Calculated properties

orthorhombic In2Ga3As3Sb2 (space group #44), (100) slab, 8.5 Å thick layer by GGA-PBEsol → IP 4.71 eV